| formula | system | method | remark | result |
|---|---|---|---|---|
| amorphous Ga2O3 | O atom (bonded to 3 Ga at 1.81 to 1.97 Å), defect-free, quenched sample 3 | r2SCAN with semicore states | such values missed their lab check; a learned potential made the glass | NQCC C_Q for ¹⁷O 5.33 MHz |
| melt-quenched amorphous InGaZnO4 (quench rate 270 K/ps) | O atom (bonded to 1 In, 1 Ga and 1 Zn; 2.75 Å from the defect) at an O vacancy holding one H (charge -1; as H on metal; the missing O was bonded to 1 In, 1 Ga and 2 Zn; nearest metals Zn at 1.7 Å, Zn at 1.8 Å, Ga at 1.8 Å, In at 2.6 Å and Zn at 3.3 Å) | r2SCAN | such values missed their lab check; a learned potential made the glass; it may ionize in a larger cell; metals trap two of the electrons, and in HSE06 such forms are almost never as stable as charge +1; the sign means little, as η is near 1 | NQCC C_Q for ¹⁷O 4.09 MHz; quadrupolar asymmetry 0.93 |
| amorphous gallium zinc oxide with an atomic Ga:Zn ratio of 1:2 | O atom (bonded to 1 Ga and 2 Zn; 3.10 Å from the defect) at an O vacancy holding one H (charge +1; as H on metal; the missing O was bonded to 2 Ga and 1 Zn; nearest metals Ga at 1.8 Å, Zn at 1.9 Å, Zn at 2.5 Å, Ga at 3.2 Å and Zn at 3.6 Å) | r2SCAN | such values missed their lab check; a learned potential made the glass; includes a lasting rearrangement of the glass | NQCC C_Q for ¹⁷O 5.58 MHz; quadrupolar asymmetry 0.69 |
| In-Ga-Zn oxide (amorphous, 4:2:3 metal atomic ratio) | O atom (bonded to 1 In, 1 Ga and 2 Zn at 1.87 to 2.31 Å), defect-free, quenched sample 4 | LAK on r2SCAN geometries | such values missed their lab check; a learned potential made the glass | NQCC C_Q for ¹⁷O 2.73 MHz |
| amorphous In-Ga-Zn oxide (In:Ga:Zn = 1:1:2) | O atom (bonded to 2 In and 2 Ga at 1.85 to 2.23 Å), defect-free, quenched sample 6 | r2SCAN | such values missed their lab check; a learned potential made the glass | NQCC C_Q for ¹⁷O -1.19 MHz; quadrupolar asymmetry 0.88 |
| In-Ga-Zn oxide (amorphous, 2:2:1 metal atomic ratio) | O atom (bonded to 2 In and 2 Ga at 1.80 to 2.29 Å), defect-free, quenched sample 4 | HSE06 on r2SCAN geometries | such values missed their lab check; a learned potential made the glass | NQCC C_Q for ¹⁷O -3.82 MHz |
| amorphous In-Ga-Zn oxide (In:Ga:Zn = 5:1:3) | O atom (bonded to 2 In and 2 Zn at 1.94 to 2.22 Å), defect-free, quenched sample 2 | r2SCAN with semicore states | such values missed their lab check; a learned potential made the glass | NQCC C_Q for ¹⁷O 3.01 MHz |
| In-Ga-Zn oxide (amorphous, 10:1:1 metal atomic ratio) | O atom (bonded to 4 In; 3.92 Å from the defect) at interstitial H (charge -1; as a hydroxyl; nearest metals In at 2.4 Å, In at 2.5 Å, In at 2.6 Å, In at 2.7 Å and In at 2.9 Å) | r2SCAN | such values missed their lab check; a learned potential made the glass; the structure isn't a minimum in HSE06; it may ionize in a larger cell; metals trap two of the electrons, and in HSE06 such forms are almost never as stable as charge +1; includes a lasting rearrangement of the glass | NQCC C_Q for ¹⁷O 1.10 MHz; quadrupolar asymmetry 0.32 |
| amorphous indium zinc oxide with an atomic In:Zn ratio of 1:1 | O atom (bonded to 2 In and 2 Zn at 1.97 to 2.24 Å), defect-free, quenched sample 3 | r2SCAN with semicore states | such values missed their lab check; a learned potential made the glass | NQCC C_Q for ¹⁷O 2.15 MHz |
| In-Ga-Zn oxide (amorphous, 4:1:1 metal atomic ratio) | O atom (bonded to 2 In and 2 Ga; 3.69 Å from the defect) at an O vacancy (charge +2; the missing O was bonded to 3 In and 1 Zn; nearest metals Zn at 2.1 Å, In at 2.4 Å, In at 2.7 Å, In at 2.8 Å and Ga at 3.2 Å) | LAK on r2SCAN geometries | such values missed their lab check; a learned potential made the glass; includes a lasting rearrangement of the glass | NQCC C_Q for ¹⁷O 3.24 MHz |
| In-Ga-Zn oxide (amorphous, 1:1:4 metal atomic ratio) | O atom (bonded to 2 In and 1 Zn at 1.93 to 2.12 Å), defect-free, quenched sample 1 | r2SCAN with semicore states | such values missed their lab check; a learned potential made the glass | NQCC C_Q for ¹⁷O 4.60 MHz |
| amorphous indium zinc oxide with an atomic In:Zn ratio of 2:1 | O atom (bonded to 3 In and 1 Zn at 2.06 to 2.35 Å), defect-free, quenched sample 2 | HSE06 on r2SCAN geometries | such values missed their lab check; a learned potential made the glass | NQCC C_Q for ¹⁷O 4.45 MHz |